Within r2SCAN meta-GGA, LaNi₅Sb₃ (space group #25) is found to have an E_form of -0.4 eV atom⁻¹.
Within r2SCAN meta-GGA, SrPtAs (space group I41md) is found to have an α_sol (flat surface) of 54 %, a plasmonic figure of merit −ε′/ε″ at 633 nm of 0.01, a R(633 nm) of 44 % and a T_vis (daylight, 10 nm thick film) of 40 %.
Lu₄B₆O₁₅ (space group #146) was studied in r2SCAN meta-GGA (remark: without LO-TO splitting), where its highest-frequency Γ mode without LO–TO splitting equals 1342 cm-1.
Ca₄YO(BO₃)₃ (space group #8) was studied in r2SCAN meta-GGA, where its volumetric mass density equals 3.29 g/cm³, its energy relative to competing phases equals 2 meV atom⁻¹ and its cohesion energy equals 6.54 eV atom⁻¹. Measurements on Ca4YO(BO3)3 (Cm) find a density of 3.269 g/cm³.
NaTl₂InF₆ (space group #225) was studied in HSE06 hybrid DFT, where its E_form equals -2.4 eV atom⁻¹.
Within HSE06 hybrid DFT, In2HfBr6 (space group P-3) is found to have a calculated electronic band gap of 3.1 eV.
TlGe2I5 (space group I4/mcm) was studied in r2SCAN+rVV10, where its volumetric mass density equals 5.73 g/cm³, its energy relative to competing phases equals 54 meV atom⁻¹ and its cohesion energy equals 2.58 eV atom⁻¹.
Within DFT (PBEsol), Ba₂PtGa (space group #160) is found to have a calculated electronic band gap of 0.0 eV.